DFT results

Formula  Case  Functional  Remark  Initial-state O 1s binding-energy shift (relative to its element's mean in the defect-free film) [eV]  Initial-state O 1s binding-energy shift (relative to the same atom without the defect) [eV]
low-density amorphous InGaZnO4 (5.53 g/cm³)  O atom (bonded to 1 In, 1 Ga and 1 Zn; 3.62 Å from the defect) at an O vacancy holding two H (charge 0; as two H on metals; the missing O was bonded to 2 In, 1 Ga and 1 Zn; nearest metals Ga at 1.7 Å, Zn at 2.1 Å, In at 2.5 Å, In at 2.8 Å and Ga at 2.9 Å)  r²SCAN  not checked against measurements; a learned potential made the glass; with the core hole its sign may differ  -0.26  -0.07